Simulation summary

Within r2SCAN+rVV10, S2 Zr1 (space group No. 166) is found to have a ΔE(VB1–VB2) of 0.07 eV.